Calculated properties

compound & case & functional & remark & average first-shell distance around arsenic [Å] & distance of As from the ideal lattice position [Å] & mean NN distance dNN of the replaced atom (undoped host) [Å] \\
\hline
As-doped CdTe (F-43m, 4.5×10²⁰ cm⁻³, 3.12% of Te sites substituted) & ordered array of neutral impurities with -43m local symmetry, at the pure host's r2SCAN+rVV10 lattice parameters & r2SCAN meta-GGA & not checked against measurements & 2.584 & 0.00 & 2.822 \\